Task: estimate the MACE-MPA-0 (machine-learned potential) result for NO3Ti3 in R-3m, no. 166.
Answer: formation energy -2.55 eV per atom

Task: estimate the DFT (PBEsol) result for TiSiO4 in Cmmm.
Answer: formation energy -2.86 eV per atom

Q: What does PET-OMat-S (machine-learned potential) give for GeNi2SiYb in I4mm, no. 107?
A: The formation energy is -0.74 eV per atom.

Task: estimate the PBE+D3(BJ) result for Mg3O8Zn5 in P3m1, no. 156 (P3m1 order with 12% unlike pairs) (remark: doubtful: it includes the strain energy of another functional's geometry).
Answer: formation energy -1.93 eV per atom

Q: What does WC give for AlGa3N6Y2 in Cm, no. 8 (remark: doubtful: it includes the strain energy of another functional's geometry)?
A: The formation energy is -1.14 eV per atom.

Q: What does DFT (PBEsol) give for Al6As6GaP in Cm, no. 8?
A: The formation energy is -0.43 eV per atom.

Q: What does DFT (PBE) give for Cs2Rb2Cl3Br in P4mm?
A: The formation energy is -1.91 eV per atom.

Task: estimate the WC result for Ca2LaGeP in P4mm.
Answer: formation energy -0.48 eV per atom